{"compound": "Ba4Au5Ge3", "space_group": "Cm", "system": "neutral vacancy on the Ge sublattice (next to 3 Au), supercell size: 36 atoms, reference: pure elements", "method": "PET-OMat-S (machine-learned potential)", "defect formation energy [eV]": 0.92}
{"compound": "HfCrRuAl", "space_group": "F-43m", "system": "neutral vacancy on the Al sublattice, supercell size: 32 atoms, reference: pure elements", "method": "DFT (LDA)", "remark": "doubtful: it includes the strain energy of another functional's geometry", "defect formation energy [eV]": 5.00}